## vacant O site near the interface of the HfO2/SiO2 stack on the (110) face of Si, 0.5 Å into the amorphous SiO2 from interface 1, the upper (110) face of Si against SiO2, total charge 0, reaction: Si-Si + HF → Si-F + H-Si
r²SCAN + harmonic transition-state theory results
remark: one path at one site in one model; only H's modes are counted; no tunnelling; not checked against measurements
kinetic isotope effect on the forward rate, hydrogen over deuterium (at 125 °C): 2.8
kinetic isotope effect on the forward rate, hydrogen over deuterium (at 400 °C): 2.0
kinetic isotope effect on the reverse rate, hydrogen over deuterium (at 125 °C): 2.0
kinetic isotope effect on the reverse rate, hydrogen over deuterium (at 400 °C): 1.7